| formula | symmetry | system | theory | remark | result |
|---|---|---|---|---|---|
| amorphous oxide with a metal composition of In:Ga:Zn = 5:1:6 | - | O atom (bonded to 1 In and 2 Zn; 2.84 Å from the defect) at an O vacancy with one H 2.7 Å away (charge -1; as H on metal; the missing O was bonded to 1 In and 3 Zn; the metals nearest to the vacant site are Zn at 1.6 Å, Zn at 1.8 Å, In at 2.0 Å, Zn at 2.2 Å and Zn at 3.1 Å) | r²SCAN | not checked against measurements; a learned potential made the glass; it may ionize in a larger cell; metals trap two of the electrons, and in HSE06 such forms are almost never as stable as charge +1; without the cell's charged background, about 0.2 eV higher per unit of positive charge; with the core hole its sign may differ | O 1s XPS binding energy shift (initial-state approximation) referenced to the mean of all O sites in the defect-free film -0.06 eV; initial-state oxygen 1s core-electron binding energy minus that of the same atom without the defect -0.12 eV |
| AlH2(acac)* → AlH2* + acac* on Ir(111) | - | acac: acetylacetonate | rev-vdW-DF2 | this method missed its lab check; a bond is so stretched that an adsorbate may be little more than its pieces; the barrier may be far too high, as the path may not begin at the reactant's lowest pose | Ea from the adsorbed reactant 2.35 eV |
| the aqueous cleavage of the Si-O bond of Si(C2H5)(CH3)2-OSiH3 (a cluster model of a silylated oxide or low-k film) by acid hydrolysis with H3O⁺ | - | 3 further explicit waters, etchant at 1 mol/L, direct path with no adduct | ωB97M-V/C-PCM//B3LYP-D4 | this method missed its lab check; probably too high, as the hydronium must stay beside the bond | ΔG of the reactant complex vs. separated reactants (25 °C) 39.3 kJ mol⁻¹; Gibbs free energy of the transition state (Si–O formation, Si–O cleavage and 2 H transfers) relative to the separated reactants at 25 °C 103.7 kJ mol⁻¹; ΔG(separated reactants → product complex) at 25 °C 53.9 kJ mol⁻¹ |
| amorphous oxide with a metal composition of In:Ga:Zn = 1:1:2 | - | In atom (bonded to 6 O at 2.13 to 2.29 Å), non-defective cell, melt-quench realization 8 | HSE06 on r2SCAN geometries | such values missed their lab check, which had only other elements; a learned potential made the glass | ¹¹⁵In nuclear quadrupole coupling constant (C_Q) 147 MHz |
| breaking of the Si-O bond in a cluster model of SiO2, Si(OSiH3)(OH)2-OH, on reaction with H2PO4⁻ in the aqueous phase | - | associative alternative to the lowest reaction path identified, at 1 M etchant with 3 more explicit waters | ωB97M-V/C-PCM//B3LYP-D4 | this method missed its lab check | activation free energy at 25 °C (largest rise from the reactants or any earlier minimum) 40.6 kJ mol⁻¹ |
| gas-phase reaction Re(CF3)(CO)5 → Re(CF3)(CO)4 + CO | - | - | a collision-limit estimate on PBE0-D3(BJ) | not checked against measurements | upper-bound log10 k(p→∞) at 200 °C, with k in s⁻¹ -1.5; upper-bound log10 k(p→∞) at 300 °C, with k in s⁻¹ 1.9; upper-bound log10 k(p→∞) at 400 °C, with k in s⁻¹ 4.3 |
| interstitial H in amorphous In-Si-Zn oxide (In:Si:Zn = 3:1:2) | - | Fermi level at the conduction band minimum, against ½H2 | HSE06 (relaxed in HSE06) | a learned potential made the glass; not checked against measurements; some of its traps are shallow in r2SCAN, and may ionise in a larger cell | site-to-site standard deviation of the formation energy in charge state -1 0.45 eV |
| anatase (titanium(IV) oxide) | - | titanium-site cobalt (Co_Ti), M_tot = 1 μ_B at q = 0, M_tot = 2 μ_B at q = -1, metastable state at q = -1 | DD-r2SCAN | the same atoms are lower as another defect; a lower electronic state was found; such values missed their lab check | photon energy of vertical emission on electron capture at charge 0, if radiative 1.38 eV; vertical photoionisation energy for electron release from charge state -1 3.33 eV |
| Ru-Ti compound RuTi | Pm-3m | ruthenium-site iron (Fe_Ru) | r²SCAN | not checked against measurements | dissolution energy of Fe with elemental bulk Fe and Ru as reference states 1.36 eV |
| MgAl2O4 spinel | Fd-3m | Si on Mg's site | DD-RSH-CAM | - | shortest Si–O bond length, q = +2 1.65 Å; distance of the Si atom from the lattice site, charge +2 0.01 Å; shortest Si–O bond length, q = 0 1.75 Å; distance of the Si atom from the lattice site, charge 0 0.93 Å |
| diffusion of the Co vacancy along the coincidence interface of B20 CoSi(001) with Ru(0001) | - | 5:15 coincidence cell, rotation angle 11.6°, Ru strained by 2.5% and -1.4% | r²SCAN | this method missed its lab check; an idealized interface; the host has moments that may be an artifact; not relaxed in its magnetic state; r2SCAN probably overstates its magnetism; the interface was relaxed in a higher electronic state | energy barrier to migration along [100] 2.39 eV; energy barrier to migration along [010] 2.39 eV |
| non-polar orthorhombic (Pbcn) HfO2 with Ce on 12.5% of the cation sites | - | clamped to the polar phase's (111) plane at +2% biaxial strain, in its own lowest orientation, one quasi-random Hf28Ce4O64 cell | r2SCAN+rVV10 | not checked against measurements | theoretical energy band gap (counting any defect levels) 2.30 eV |
| single Pt atom adsorbed on Mo(100) | - | - | GGA-PBEsol | the same calculation in r2SCAN+rVV10 missed its lab check on barriers; a lower route may have been missed; probably depends on the cell's size | exchange diffusion barrier with a surface atom 0.919 eV |
| gaseous SiCl3(dmp) | - | name: trichloro(3-dimethylaminopropyl)silane | G0W0@ωB97X-D3(BJ)//ωB97X-D3(BJ) | - | negative of the energy of occupied level 7 relative to vacuum, counted from the highest, degenerate levels grouped 12.4 eV; negative of the energy of occupied level 8 relative to vacuum, counted from the highest, degenerate levels grouped 13.2 eV; negative of the energy of occupied level 9 relative to vacuum, counted from the highest, degenerate levels grouped 13.7 eV; negative of the energy of occupied level 10 relative to vacuum, counted from the highest, degenerate levels grouped 14.2 eV; negative of the energy of occupied level 11 relative to vacuum, counted from the highest, degenerate levels grouped 14.2 eV; negative of the energy of occupied level 12 relative to vacuum, counted from the highest, degenerate levels grouped 14.9 eV |
| A-type lanthanum sesquioxide | - | hafnium–vacancy defect pair (Hf_La–V_La), charge -1, spin 1/2, about C1 symmetry, nucleus: La with 7 O at 2.36 to 2.86 Å, 2.86 Å from the atom with the most spin | DD-PBE0 on HSE06 geometries | this charge is never the stable one; not fully relaxed; the isotropic part lacks core polarization | ¹³⁹La isotropic hyperfine coupling constant -22.2 MHz; anisotropic ¹³⁹La hyperfine coupling constant b (A∥ = a + 2b) -1.67 MHz |
| Al2O3/GaAs(001) stack (As-terminated substrate) | - | As atom (bonded to 2 Ga at 2.48 to 2.54 Å and 1 As at 2.48 Å; 0.0 Å from the defect's centre; 1.2 Å into the GaAs from the interface) at an As dangling bond (backed by two Ga and one As) (charge -1; 1.2 Å into the GaAs from the interface) in a stack | r2SCAN ΔSCF on HSE06 geometries | atoms' shifts narrowly missed their lab check; one small model of the interface | As 3d BE shift vs. the same atom without the defect -1.33 eV |
| ZnCl2 adsorbed on Ru(0001) already carrying 15.7 Zn adatoms per square nanometre | - | in-plane cell area 1.02 nm² | rev-vdW-DF2 | this method missed its lab check on clean surfaces; an adsorbed state may be short-lived | coverage-induced change in adsorption energy from the clean surface (positive if weaker) 1.02 eV |
| (0001) face of beta-Si3N4 carrying 6.0 NH2 sites and 6.0 NH sites per nm² | - | band of the antisymmetric C-H stretch of CH3 bonded to C (4 modes per cell) at the reacting site after the step Ru(dmbd)(CO)3 → Ru(dmbd)(CO)2* + CO (dmbd = 2,3-dimethylbutadiene), in-plane cell area of 1.5 nm² | r2SCAN+rVV10 | not checked against measurements; the product may have lower forms | infrared intensity per cell for polarization perpendicular to the surface 13 km/mol |
| monoclinic zirconium(IV) oxide | - | chlorine–niobium defect pair (Cl_O–Nb_Zr), charge -1, spin 1/2, on the O site with 3 Zr at a mean 2.09 Å, about C1 symmetry, nucleus: O with 3 Zr at 2.09 to 2.26 Å and 1 Nb at 2.18 Å, 2.18 Å from the atom with the most spin | r2SCAN on HSE06 geometries | in a test radical the isotropic part was over 25% off the all-electron value | ¹⁷O A_iso -3.97 MHz; axial component of the ¹⁷O hyperfine tensor, (A∥ − A_iso)/2 -3.39 MHz |
| freestanding (100)-oriented rutile SnO2 (P42/mnm) film 6 cation layers thick | - | 2×1 cell of area 30 Å², 1 O added to each side in a peroxo configuration | PBEsol on r2SCAN+rVV10 geometries | not checked against measurements | surface energy γ (mean of both faces, relative to the crystal and free O2 at 0 K) 1.84 J/m²; energy relative to bulk rutile (P42/mnm) and isolated O2 at 0 K 582.6 meV per cation; surface peroxide formation energy E_f per extra O atom (bare slab reference, O2 reservoir, negative if favorable) 1.092 eV; abs. face-to-face vacuum-level offset 0.02 eV |
| amorphous indium gallium oxide with an atomic In:Ga ratio of 3:1 | - | In atom (bonded to 5 O and 1 H; to 5 O without the defect; 2.25 Å from the defect) at interstitial H (charge -1; as H on metal; nearest metals Ga at 1.7 Å, In at 2.3 Å, Ga at 2.9 Å, Ga at 3.2 Å and In at 3.3 Å) | r²SCAN | not checked against measurements; a learned potential made the glass; usually not the lowest form at this charge; without the cell's charged background, about 0.2 eV higher per unit of positive charge; with the core hole its sign may differ | In 1s XPS binding energy shift (initial-state approximation) referenced to the mean of all In sites in the defect-free film 0.07 eV; initial-state indium 1s core-electron binding energy minus that of the same atom without the defect 0.10 eV |
| H3O⁺-assisted cleavage of the Si–O bond by HF in water for the Si(OH)3-OSi(OSiH3)3 cluster model of SiO2 | - | microsolvated by 3 additional H2O, c(preassociated etchant) = 1 mol/L, competing associative path, not the lowest path found | ωB97M-V/C-PCM//B3LYP-D4 | this method missed its lab check | activation free energy at 25 °C (largest rise from the reactants or any earlier minimum) 69.8 kJ mol⁻¹ |
| C | Fd-3m | O on C's site at the intrinsic stacking fault on (111), charge 0 | r2SCAN (VASP) | not checked against measurements | segregation energy at the site closest to the fault plane (negative = bound) -1.045 eV; change in fault energy per 1% of sites, estimated for a dilute random solid solution -100.8 mJ/m² |
| gaseous SiCl3(hfac) | - | name: trichloro(hexafluoroacetylacetonato)silane | binary-encounter-Bethe (BEB) theory on G0W0 levels//ωB97X-D3(BJ) | not checked against measurements | kiz (Maxwellian, Te = 2 eV) 2.4e-16 m³/s; kiz (Maxwellian, Te = 3 eV) 2.7e-15 m³/s; kiz (Maxwellian, Te = 5 eV) 2.3e-14 m³/s; kiz (Maxwellian, Te = 10 eV) 1.5e-13 m³/s |
| tetragonal-phase (P4mm) BaTiO3 (001) capacitor with a SrO-ended SrRuO3(001) lower electrode and an Ir(001) upper electrode, shorted | - | 17-cation-plane film with TiO2 terminations, cubic-perovskite SrRuO3 and fcc Ir matched to the film in-plane lattice, sharp interfaces, single domain, P pointing toward the bottom interface after spontaneously switching from the opposite state | LDA on r2SCAN+rVV10 geometries | the same calculation in HSE06 missed its lab check; sensitive to spin; a band edge is near the Fermi level in r2SCAN+rVV10, so carriers may spill into the film | n-type Schottky barrier with polarisation pointing away from the interface 0.28 eV; electron Schottky barrier height with polarization pointing toward the interface -0.02 eV; hole Schottky barrier height with polarization pointing away from the interface 1.49 eV; depth of the valence-band maximum below the electrode Fermi level (P toward the interface) 1.79 eV |
| the reactant complex of the gas-phase protolysis Ir(hfac)(CO)2 + N2H4 → Ir(NH2NH)(CO)2 + Hhfac | - | singlet; Hhfac: hexafluoroacetylacetone (enol), hfac: hexafluoroacetylacetonate | ωB97M-V//ωB97X-D3(BJ) | not checked against measurements | ΔH_298 with respect to the isolated reactants -34.9 kJ mol⁻¹ |
| an intermediate of the gas-phase protolysis Co(EtCp)2 + HI → Co(EtCp)I + EtCpH | - | doublet, whose only reacting bonds are the old Co-C and the new H-C; EtCpH: 1-ethylcyclopentadiene | ωB97X-D3(BJ) | - | Co–C distance (bond broken in the reaction) 2.05 Å; bond order (Mayer) of the Co–C bond broken on going from reactants to products 2.03; H–I distance (bond broken in the reaction) 2.56 Å; bond order (Mayer) of the H–I bond broken on going from reactants to products 0.18; distance between the Co and I atoms that become bonded in the reaction 4.26 Å; Mayer bond order (MBO) of the Co–I bond created during the reaction 0.04 |
| hydroxylated α-Al2O3(0001), with 15.3 bridging OH per nm² | - | O atom (in Cl3HOW; bonded to H and W; accepting an H bond from O) of the adsorbed product of the step O-WCl4* + H2O → O-WCl3(OH)* + HCl (earlier: WCl5 binds at O-H and loses Cl as HCl), coverage 0.73 per nm² | r2SCAN ΔSCF on r2SCAN+rVV10 geometries | its lab check passed, but had no case like this; the product may have lower forms | BE(O 1s) relative to E_vac of the surface prior to adsorption (single-line experimental calibration) 535.52 eV; XPS chemical shift of O 1s from the substrate component 1.28 eV; O 1s initial-state shift vs. the substrate line 1.38 eV; O 1s XPS shift due to final-state effects, measured from the substrate's own peak -0.10 eV |
| Cl_ad on the (0001) face of Ti | - | Cl areal density 1.9 nm⁻², minimum-energy site | rev-vdW-DF2 | magnetic, but relaxed without spin | greatest distance moved by a host atom 0.11 Å; elastic energy of the host crystal 0.07 eV |
| perovskite SrZrO3 with 1 La for Sr and 1 N for O in 8 formula units | - | lowest arrangement found, stress-free, space group Pm, pseudocubic axes a ≤ b ≤ c, single domain at 0 K and fixed strain | r2SCAN+rVV10 with PBEsol's Born charges and ε∞ | this method missed its lab check; the cell is polar, so this may be a frozen ferroelectric's response | mean zero-frequency dielectric permittivity ε(0) 36.2; εs along a 35.5; b-axis static dielectric constant 34.7; static dielectric constant along c 38.5 |
| ruthenia | P42/mnm | (110) cleavage, rutile form, two oxygen-terminated surfaces, layer spacing at the cut 0.70 Å before cleavage | PBEsol on rescaled r2SCAN geometries | not checked against measurements | relaxed work of separation W_sep in the 1×1 surface cell (both surfaces combined) 2.63 J/m² |
| quartz-type germanium(IV) oxide | - | oxygen-site selenium (Se_O) | r²SCAN | - | number of unpaired electrons per defect of charge +3 1; number of unpaired electrons per defect of charge +2 0.0; number of unpaired electrons per defect of charge +1 1; number of unpaired electrons per defect of charge 0 0.0 |